Computed values

According to HSE06 hybrid DFT, BiSbTi$_4$O$_{11}$ (#8) (remark: doubtful: the cell and its end members may not have kept one structure) has a mixing energy relative to Bi$_2$Ti$_4$O$_{11}$ and Sb$_2$Ti$_4$O$_{11}$ in the C2/m structure of -0.626 meV atom⁻¹. According to PET-OMat-S (machine-learned potential), Cu$_4$SnSiS$_6$ (#8) (-3.6% biaxial strain in the (001) plane) has a lowest zone-centre optic mode frequency (negative when imaginary) of 61.01 cm^-1. According to HSEsol, LuWO4 (P2/c) has a cell volume per atom of 11.5 Å^3/atom. According to r2SCAN+D3(BJ), ClBr (#14) has an average distance from the Br site to its first coordination shell of 2.179 Å.